First-principles data

PET-OMat-S (machine-learned potential) run on Hf2Au3 (I4/mmm) (remark: without LO-TO splitting) finished: highest-frequency Γ mode without LO–TO splitting = 130 1/cm
r2SCAN meta-GGA run on ordered GaP0.875As0.125 (P1), neutral gallium-site vacancy (site 5 of 8), supercell size: 32 atoms (remark: doubtful: the moment doesn't fit the electron count, so bands are partly filled on this k-mesh) finished: net spin magnetic moment per cell = 0.556 μB, largest atomic spin magnetic moment = 0.332 μB
HSE12 run on Ti2RhC (R-3m), (11-20) surface, 4.4 Å film (remark: doubtful: it includes the strain energy of another functional's geometry) finished: surface energy = 2.74 J/m2
r2SCAN meta-GGA run on Ag2GeTe3(010) surface (Cc), t_film = 20.0 Å finished: nearest-neighbor distance averaged over all atoms = 2.641 angstrom, vertical distance between the film's topmost and bottommost nuclei = 18.77 angstrom, smallest interatomic separation = 2.530 angstrom
HISS run on MgHf4In5(101) surface (P4/mmm), t_film = 12.2 Å finished: E_vac − EF = 3.72 eV
OFR2 run on SrIrCoSi2 (I-4m2) (remark: doubtful: it includes the strain energy of another functional's geometry) finished: heat of formation = -0.71 eV atom⁻¹
r2SCAN meta-GGA run on ordered Ga0.5Al0.5BP2 (Pm) finished: length of lattice vector a = 6.112 angstrom, b = 3.531 angstrom, c = 6.256 angstrom
MACE-MPA-0 (machine-learned potential) run on Sc4IrCoNi2 (R-3m) finished: heat of formation = -0.61 eV atom⁻¹
r2SCAN meta-GGA run on TiSi4C5 (I-4), neutral titanium-site vacancy, supercell size: 40 atoms finished: computed gap between the highest occupied and lowest unoccupied levels = 0.543 eV
HSE12 run on Ba3WO6(010) surface (C2/m), t_film = 6.1 Å finished: computed Eg (direct) = 3.953 eV
HSE06 hybrid DFT run on NbPt2(110) surface (I4/mmm), t_film = 4.8 Å finished: E_vac − EF = 4.74 eV
r2SCAN meta-GGA run on Sc2GaF9 (P-3m1) (remark: doubtful: two programs disagree under PBEsol) finished: nearest-neighbor distance averaged over all atoms = 1.942 angstrom, mean Ga–neighbor distance (6 nearest neighbors) = 1.893 angstrom
DFT (PBEsol) run on wurtzite ZnS (P6_3mc), ruthenium on the zinc site, substituted fraction x = 1/18 (remark: doubtful: a missing or small moment may come from starting with too little spin, or none) finished: net spin magnetic moment per cell = 2 μB, largest atomic spin magnetic moment = 1.071 μB
HSE03 run on Ca6ZrSe8 (Fm-3m), neutral hydrogen interstitial defect, supercell size: 30 atoms finished: computed width of the largest electronic gap close to EF = 2.382 eV, computed gap between the highest occupied and lowest unoccupied levels = 0.000 eV
DFT (PBEsol) run on HfTi2Al4 (I4/mmm), indium on the aluminum site, substituted fraction x = 1/16 finished: N(E) within ~0.4 eV of EF = 0.737 states/eV per atom
HSE06 hybrid DFT run on TaPd9Ga2 (P4/mmm), neutral tantalum-site vacancy, pure-element reservoirs, 48-atom supercell (remark: doubtful: it includes the strain energy of another functional's geometry) finished: formation enthalpy = 3.77 eV